non-crystalline HfO2 with 6.7 surface OH groups per square nanometer, reaction [C5H13O2Si]* + Ru(EtCp)2 → EtCp* + [C5H13O2Si]Ru(EtCp)* (Ru(EtCp)2 = bis(ethylcyclopentadienyl)ruthenium) at a full inhibitor layer of trimethoxy(propyl)silane (bound by Si(nPr)(OMe)3 + H* → SiC5H13O2* + CH4O; 2.5 per nm²), 1.19 nm² cell; r2SCAN+rVV10 (remark: not checked against measurements; from a constrained structure, not a true saddle; one patch of a glass that a learned potential made); transition-state energy relative to the separated reactants: 4.12 eV; activation barrier relative to the adsorbed state: 4.87 eV
clean (110) surface of tungsten, reaction [C2H5O]* + Hf(NMe2)4 → NMe2* + [C2H5O]Hf(NMe2)3 (Hf(NMe2)4 = tetrakis(dimethylamido)hafnium) at a full inhibitor layer of ethanol (bound by EtOH → C2H5O* + ½ H2; 6.7 per nm²), less one molecule per cell,, 1.48 nm² cell; r2SCAN+rVV10 (remark: not checked against measurements; from a constrained structure, not a true saddle; the reference layer relaxed to a lower form); transition-state energy relative to the separated reactants: 2.57 eV; activation barrier relative to the adsorbed state: 3.28 eV
non-crystalline SiO2 with 4.1 surface OH groups per square nanometer, reaction O-H* + Ru(EtCp)2 → O-Ru(EtCp)* + EtCpH (Ru(EtCp)2 = bis(ethylcyclopentadienyl)ruthenium) at a full inhibitor layer of bis(dimethylamino)dimethylsilane (bound by SiMe2(NMe2)2 + H* → SiC4H12N* + C2H7N; 2.1 per nm²), less one molecule per cell,, 1.45 nm² cell; ωB97M-V//r2SCAN+rVV10 (remark: not checked against measurements; one patch of a glass that a learned potential made; the reference layer relaxed to a lower form; the slab has a lower form); transition-state energy relative to the separated reactants: 1.28 eV; activation barrier relative to the adsorbed state: 2.39 eV; ΔE_rxn (separated reactants → adsorbed products): 0.60 eV; ΔE, separated reactants → separated products: 2.10 eV
clean (0001) surface of ruthenium, reaction [C4H9S]* + RuCpEt(CO)2 → [C4H9S]Ru(C5H5)Et(CO)* + CO (RuCpEt(CO)2 = dicarbonyl(cyclopentadienyl)(ethyl)ruthenium) at a full inhibitor layer of butanethiol (bound by BuSH → C4H9S* + ½ H2; 5.7 per nm²), less one molecule per cell,, 1.57 nm² cell; r2SCAN+rVV10 (remark: not checked against measurements; from a constrained structure, not a true saddle); transition-state energy relative to the separated reactants: 2.06 eV; activation barrier relative to the adsorbed state: 2.66 eV
bare Mo(110), reaction [C4H9S]* + MoCl5 → Cl* + [C4H9S]MoCl4* at a full inhibitor layer of butanethiol (bound by BuSH → C4H9S* + ½ H2; 5.9 per nm²), 1.54 nm² cell; rev-vdW-DF2//r2SCAN+rVV10 (remark: not checked against measurements; from a constrained structure, not a true saddle; the top may be a constrained point on the way into the layer); transition-state energy relative to the separated reactants: 1.67 eV
TiN (100), bare, reaction Ru(tmm)(CO)3 → Ru(tmm)(CO)2* + CO* (Ru(tmm)(CO)3 = tricarbonyl(trimethylenemethane)ruthenium) at a full inhibitor layer of ethanethiol (bound by EtSH → C2H5S* + ½ H2; 5.0 per nm²), 1.78 nm² cell; rev-vdW-DF2//r2SCAN+rVV10 (remark: not checked against measurements; a higher saddle may lie on the way; from a constrained structure, not a true saddle); transition-state energy relative to the separated reactants: 1.63 eV; change in transition-state energy due to the inhibitor (inhibited − uninhibited, most favorable site on each): 1.93 eV
amorphous Al2O3 with 7.2 OH per nm², carrying the product of O-H* + Ru(EtCp)2 → O-Ru(EtCp)* + EtCpH, reaction Ru(EtCp)* + H2 → RuH(EtCp)* + H* (with that H on an atom that held the fragment), 1.11 nm² cell; optB88-vdW//r2SCAN+rVV10 (remark: not checked against measurements; one patch of a glass that a learned potential made; the slab has a lower form); transition-state energy relative to the separated reactants: 0.69 eV; ΔE_rxn (separated reactants → adsorbed products): 0.26 eV
non-crystalline TiO2 with 4.1 surface OH groups per square nanometer, reaction [C5H5N]H* + HfCl4 → [C5H5N]HfCl3* + HCl at a full inhibitor layer of pyridine (bound by pyridine + H* → C5H6N*; 1.4 per nm²), less one molecule per cell,, 1.46 nm² cell; optB88-vdW//r2SCAN+rVV10 (remark: not checked against measurements; one patch of a glass that a learned potential made); transition-state energy relative to the separated reactants: 0.44 eV; activation barrier relative to the adsorbed state: 2.73 eV; ΔE, separated reactants → separated products: -0.14 eV
amorphous Si3N4 with 4.3 NH2 and 4.3 NH per nm², reaction RuO4 → RuO4* (in which the surface's Si-N bond parts) at a full inhibitor layer of butyltrihydroxysilane (bound by Si(nBu)(OH)3 + NH2* → SiC4H11O3* + NH3; 3.4 per nm²), less one molecule per cell,, 1.16 nm² cell; r2SCAN+rVV10 (remark: not checked against measurements; a structure isn't fully relaxed; from a constrained structure, not a true saddle; its edge-sharing tetrahedra may be unusually reactive; one patch of a glass that a learned potential made; other bonds change too; the reference layer relaxed to a lower form; the slab has a lower form); transition-state energy relative to the separated reactants: 3.46 eV; activation barrier relative to the adsorbed state: 4.30 eV; change in transition-state energy due to the inhibitor (inhibited − uninhibited, most favorable site on each): 3.06 eV